MgHgS2 (space group I-42d), neutral Mg vacancy (V_Mg), 40-atom supercell, elemental reference states | r2SCAN+D3(BJ) | defect formation energy 6.20 eV
CuGe2P3 (space group Cc), neutral P vacancy (V_P) (site 1 of 3), 36-atom supercell, elemental reference states | LDA (remark: doubtful: it includes the strain energy of another functional's geometry) | defect formation energy 1.71 eV
Mg2BeCd3Te6 (space group P3m1), neutral Te vacancy (site 6 of 6), 48-atom cell, from the pure elements | r²SCAN | defect formation energy 3.20 eV
Zr3CrAl2C2 (space group P3m1), neutral Zr vacancy (V_Zr) (site 2 of 3), 32-atom supercell, elemental reference states | r²SCAN | defect formation energy 4.88 eV